Simulation summary

At the r2SCAN meta-GGA level, Ta₃VMn₂ (P4/mmm, tetragonal) shows a quadrupole coupling size (Mn) of 8.68 MHz and a highest NQR line (Mn) of 2.60 MHz.
According to r²SCAN+rVV10, BaSbF (P2₁/m, monoclinic) has a quadrupole coupling size (Sb) of 668 MHz, a highest NQR line (Sb) of 199 MHz, a field gradient Vzz (F) of 0.14 ×10²¹ V/m² and a field gradient's asymmetry (F) of 0.06.
According to r2SCAN meta-GGA, MoGaAl₄ (Cmc2₁, orthorhombic) has a quadrupole coupling size (Ga) of 12.3 MHz and a highest NQR line (Ga) of 7.02 MHz.
According to r2SCAN meta-GGA, ordered Hf₀.₅Zr₀.₅P (P6₃mc, hexagonal) has a quadrupole coupling size (Zr) of 13.6 MHz and a highest NQR line (Zr) of 4.08 MHz.
According to r²SCAN+rVV10, C₁₀H₁₅ClCuN₂O₂S (P1̄, triclinic) has a quadrupole coupling size (S) of 32.4 MHz, a highest NQR line (S) of 17.8 MHz, a field gradient Vzz (Cl) of 11.8 ×10²¹ V/m², a field gradient's asymmetry (Cl) of 0.08, a quadrupole coupling size (Cl) of 23.2 MHz and a highest NQR line (Cl) of 11.6 MHz.
At the r2SCAN meta-GGA level, La₂Co₃CuGe₄ (P4̄m2, tetragonal) shows a quadrupole coupling size (Cu) of 1.93 MHz and a highest NQR line (Cu) of 0.963 MHz.
According to r2SCAN meta-GGA, Ti₂MoB₂ (P4/mbm, tetragonal) has a quadrupole coupling size (Mo) of 5.67 MHz, a highest NQR line (Mo) of 1.70 MHz, a field gradient Vzz (B) of 0.62 ×10²¹ V/m², a field gradient's asymmetry (B) of 0.16, a quadrupole coupling size (B) of 0.605 MHz and a highest NQR line (B) of 0.304 MHz.
At the r²SCAN+rVV10 level, AgCd₂GaSe₄ (I4̄2m, tetragonal) shows a quadrupole coupling size (Ga) of 0.775 MHz, a highest NQR line (Ga) of 0.388 MHz, a field gradient Vzz (Se) of 13.5 ×10²¹ V/m² and a field gradient's asymmetry (Se) of 0.59.
At the r2SCAN meta-GGA level, Ba₄InNbO₈ (Cmmm, orthorhombic) shows a quadrupole coupling size (Nb) of 8.96 MHz and a highest NQR line (Nb) of 1.45 MHz.
At the r²SCAN+rVV10 level, C₁₀H₈FNO₂S (P1̄, triclinic) shows a quadrupole coupling size (S) of 4.03 MHz, a highest NQR line (S) of 2.19 MHz, a field gradient Vzz (F) of 29.2 ×10²¹ V/m² and a field gradient's asymmetry (F) of 0.05.
At the r²SCAN+U level, Na₃Mg₂MoO₆ (C2/m, monoclinic) shows a quadrupole coupling size (Mo) of 3.66 MHz and a highest NQR line (Mo) of 1.08 MHz.
At the r2SCAN meta-GGA level, NdRu₃B₂ (P6/mmm, hexagonal) shows a quadrupole coupling size (B) of 0.135 MHz and a highest NQR line (B) of 0.067 MHz.